Q: What does DFT (PBE) give for a neutral Ga-on-Al antisite defect (Ga(Al)) (site 1 of 5) in Al5GaP6 (Cm) (vs. pure elements, 36 atoms/cell)?
A: The formation energy is 0.44 eV.

Task: estimate the PET-OMAD-S (machine-learned potential) result for a neutral W-on-Te antisite defect (W(Te)) (site 1 of 3) in WNbSTe3 (P3m1) (vs. pure elements, 24 atoms/cell) (remark: doubtful: it includes the strain energy of another functional's geometry).
Answer: formation energy 3.94 eV

Q: What does PBE+D3(BJ) give for a neutral Hf-on-Nb antisite in HfNbS4 (P-3m1) (24-atom cell, from the pure elements)?
A: The formation energy is -1.63 eV.

Task: estimate the DFT (PBE) result for a neutral N-on-Al antisite defect (N(Al)) in a sheet of aluminium nitride (AlN) (32-atom cell, N-rich growth conditions).
Answer: formation energy 6.72 eV

Task: estimate the DFT (PBEsol) result for a neutral S vacancy (next to 6 Pb) in Pb2CdS2Se (P3m1) (24-atom cell, from the pure elements).
Answer: formation energy 2.00 eV

Task: estimate the DFT-LDA result for a neutral Te vacancy (site 6 of 7) in GeBiSb3Te7 (P3m1) (36-atom cell, from the pure elements) (remark: doubtful: it includes the strain energy of another functional's geometry).
Answer: formation energy 2.24 eV

Task: estimate the SevenNet-l3i5 (machine-learned potential) result for a neutral Fe vacancy (V(Fe)) in L12 FePd3 (32-atom cell, Fe-rich growth conditions).
Answer: formation energy 1.58 eV

Task: estimate the DFT (PBEsol) result for a neutral W-on-Ta antisite defect (W(Ta)) in WNbTaC3 (I4mm) (vs. pure elements, 30 atoms/cell) (remark: doubtful: it includes the strain energy of another functional's geometry).
Answer: formation energy 1.64 eV

Q: What does rev-vdW-DF2 give for a neutral Ga vacancy (V(Ga)) in B32 GaLi (32-atom cell, Li-rich growth conditions) (remark: doubtful: it includes the strain energy of another functional's geometry)?
A: The formation energy is -0.26 eV.

Q: What does PET-OMat-S (machine-learned potential) give for a neutral Co-on-Mn antisite in TiCo2Mn (Fm-3m) (32-atom cell, from the pure elements)?
A: The formation energy is 0.70 eV.

Task: estimate the PET-OMAD-S (machine-learned potential) result for a neutral Si vacancy in FeB-type TiSi (Pnma) (32-atom cell, Ti-rich).
Answer: formation energy 0.77 eV

Task: estimate the DFT (PBEsol) result for a neutral vanadium-on-Nb antisite defect in VNbN2 (Pmm2) (vs. pure elements, 32 atoms/cell).
Answer: formation energy -0.07 eV

Q: What does r2SCAN meta-GGA give for a neutral Ti vacancy (V(Ti)) (site 3 of 4) in Ti3CN2 (C2/m) (vs. pure elements, 36 atoms/cell)?
A: The formation energy is 5.28 eV.

Task: estimate the DFT (PBEsol) result for a neutral Au vacancy (V(Au)) in PbAuY (F-43m) (vs. pure elements, 24 atoms/cell).
Answer: formation energy 1.64 eV

Task: estimate the r2SCAN meta-GGA result for neutral interstitial S (S(i)) in Sr4Se3S (Pm-3m) (vs. pure elements, 32 atoms/cell).
Answer: formation energy 0.98 eV

Q: What does DFT-LDA give for a neutral Ga-on-Al antisite defect (Ga(Al)) (next to 12 Al) in Al7Ga (Cmmm) (32-atom cell, Ga-rich growth conditions) (remark: doubtful: it includes the strain energy of another functional's geometry)?
A: The formation energy is 0.09 eV.

Q: What does PET-MAD-S 1.6 (machine-learned potential) give for a neutral Ge vacancy (V(Ge)) in Ge2SiC (P-4m2) (vs. pure elements, 32 atoms/cell)?
A: The formation energy is 1.68 eV.

Task: estimate the PET-MAD-S 1.6 (machine-learned potential) result for a neutral Pt vacancy (V(Pt)) in PtRuRe2Si2 (Pmn21) (vs. pure elements, 24 atoms/cell).
Answer: formation energy 2.00 eV

Q: What does DFT (PBEsol) give for a neutral Mn vacancy (V(Mn)) in cubic manganese hexafluorozirconate (vs. pure elements, 32 atoms/cell)?
A: The formation energy is 5.22 eV.

Q: What does SevenNet-0+D3(BJ) (machine-learned potential) give for a neutral Sb-on-In antisite defect (Sb(In)) (site 1 of 6) in In3As2Sb (Pm) (vs. pure elements, 24 atoms/cell)?
A: The formation energy is 0.89 eV.

Task: estimate the vdW-DF-cx result for a neutral Cu interstitial defect (Cu(i)) in GeSi2N4 (P21/m) (vs. pure elements, 28 atoms/cell) (remark: doubtful: it includes the strain energy of another functional's geometry).
Answer: formation energy 3.56 eV

Task: estimate the DFT (PBEsol) result for a neutral H interstitial defect (H(i)) in hexagonal germanium(IV) oxide (27-atom cell, Ge-rich growth conditions) (remark: doubtful).
Answer: formation energy 1.05 eV

Q: What does DFT (PBEsol) give for a neutral Te vacancy (V(Te)) in Hg2SeTe (R3m) (vs. pure elements, 28 atoms/cell)?
A: The formation energy is 1.44 eV.

Q: What does PET-MAD-S 1.6 (machine-learned potential) give for a neutral P vacancy (V(P)) in Al4PBi2Sb (P3m1) (vs. pure elements, 32 atoms/cell)?
A: The formation energy is 3.70 eV.